{"compound": "β-phase Si3N4(0001) covered by 6.0 OH and 6.0 NH per nm²", "system": "reaction O-H* + SiMe3(NMe2) → O-SiMe3* + HNMe2 (SiMe3(NMe2) = (dimethylamino)trimethylsilane), supercell area 1.50 nm², p_gas = 10 Pa", "method": "transition-state theory on HSE06-D3(BJ)//r²SCAN+rVV10", "remark": "not checked against measurements; the slab has a lower form", "Arrhenius-form activation energy for release of the gaseous product from the surface at 250 °C [eV]": 0.37, "log10(k_des/s⁻¹) of the gaseous product at 250 °C": 12.7}
{"compound": "2H-moly disulfide", "system": "aluminum interstitial defect", "method": "r²SCAN+rVV10 with HSE06 band edges", "remark": "a further charge may be stable; a charge may not be stable; a lower state may be missing", "upper limit of the stable charge-state range [e]": 3}
{"compound": "gaseous MoFCl5", "system": "name: pentachlorofluoromolybdenum", "method": "ωB97X-D3(BJ)", "max. bond angle Cl-Mo-F [degrees]": 180}
{"compound": "bare Ru(0001)", "system": "reaction MoCp2H2 → MoH(C5H5)2* + H* (MoCp2H2 = bis(cyclopentadienyl)dihydridomolybdenum), 1.01 nm² cell", "method": "rev-vdW-DF2//r²SCAN+rVV10", "remark": "not checked against measurements; a structure isn't fully relaxed", "reaction energy before product desorption, relative to the separated reactants [eV]": -2.32}
{"compound": "Mo(110) with one threefold-site O atom per two top-layer Mo atoms (2×1 periodicity)", "system": "C atom (bonded to 2 H and 2 C) of intact adsorbed EtCOOH, adsorbed at an areal density of 0.89/nm²", "method": "RPBE ΔSCF on r²SCAN+rVV10 geometries", "remark": "its lab check passed, but had no case like this", "C 1s core-level binding energy relative to EF (calibrated against one experimental peak) [eV]": 285.82}
{"compound": "gas-phase dissociation Se2 → Se + Se", "system": "parent molecule: diselenium", "method": "ωB97M-V//ωB97X-D3(BJ)", "remark": "not checked against measurements", "bond cleavage energy at 0 K [eV]": 3.15}
{"compound": "gaseous MoCp(CO)3⁺", "system": "singlet, cation of: tricarbonyl(cyclopentadienyl)molybdenum", "method": "ωB97M-V//ωB97X-D3(BJ)", "electronic energy of the triplet state with respect to the singlet state [eV]": 0.15}
{"compound": "the transition state of the gas-phase silylation Rh(CH2CHCH2)(CO)2 + SiH4 → Rh(SiH3)(CO)2 + CH3CHCH2", "system": "singlet path, step 1 of 2", "method": "ωB97X-D3(BJ)", "imag. freq. (abs. value) [1/cm]": 110, "internuclear distance R(Rh–H) of the additional bond between the two reactant fragments [angstrom]": 1.82, "MBO of the extra Rh–H bond between the two reactants": 0.27, "total Hirshfeld charge of the reactant 1 fragment [e]": 0.06}
{"compound": "Sb-doped rocksalt GaN with 4.17% of the cation sites substituted", "system": "zero external stress, random alloy modelled by one Ga46Sb2N48 SQS", "method": "r2SCAN meta-GGA", "remark": "the same calculation in r2SCAN+rVV10 missed its lab check; an electronic state is unsure; a structure has almost no gap, so the k-mesh may be too coarse", "energy relative to the wurtzite-type (B4) structure [meV per formula unit]": 894.7}
{"compound": "gas-phase oxidative addition of CH4 to PtCl2(CO)2 to form PtH(CH3)Cl2(CO)2", "method": "ωB97M-V//ωB97X-D3(BJ)", "Eckart transmission coefficient for the highest-energy transition state at 100 °C": 1.8, "Eckart transmission coefficient for the highest-energy transition state at 200 °C": 1.4, "Eckart transmission coefficient for the highest-energy transition state at 300 °C": 1.3, "Eckart transmission coefficient for the highest-energy transition state at 400 °C": 1.2}
{"compound": "α-gallium mononitride", "system": "vacant gallium site paired with a hydrogen interstitial defect, charge +1, spin 3/2, about Cs symmetry, nucleus: Ga with 4 N at 1.93 to 1.95 Å, 1.95 Å from the atom with the most spin, mean of 2 alike", "method": "DD-PBE0 on HSE06 geometries", "remark": "a state with opposed spins is lower; the ground state is unsure; the isotropic part lacks core polarization", "isotropic hyperfine parameter a(⁶⁹Ga) [MHz]": -31.6, "⁶⁹Ga anisotropic hyperfine parameter b (A∥ = a + 2b) [MHz]": 1.03}
{"compound": "AlHF* → AlF* + H* on Ir(111)", "method": "harmonic transition-state theory on rev-vdW-DF2", "remark": "this method missed its lab check on barriers; no saddle was found on the path", "log10(k_rev/s⁻¹) at 300 °C, per site at unit coverages": 12.7}